1. monoclinic Cs2Ge2Se5(010) (C2/c), top layer Se, then 2 Se: r2SCAN+rVV10 surface energy per unit area 0.20 J/m²